Within DFT-PBEsol, rutile TiO2 with 2 Y for Ti and 1 W for Ti in 8 formula units (lowest arrangement found, stress-free, space group Imm2, the ideal rutile cell's axes a ≤ b, single domain at 0 K and fixed strain) (remark: the same calculation in r2SCAN+rVV10 missed its lab check; the cell is polar, so this may be a frozen ferroelectric's response; undoped rutile TiO2 comes out much too soft) is found to have an effective dielectric constant along the b axis over a ±1 MV/cm field range of 54.5, a field-induced polarization at 1 MV/cm along the b axis, for the stiffer field polarity of 4.69 μC/cm2, a volumetric capacitive energy density at 1 MV cm⁻¹ along b, for the field sign giving the smaller induced polarization of 2.25 J/cm³, an induced polarization ΔP at E = 1 MV/cm in the more polarizable sense of b of 4.79 μC/cm2 and an energy stored per unit volume in a 1 MV/cm field along the softer of the ±b directions of 2.32 J/cm³.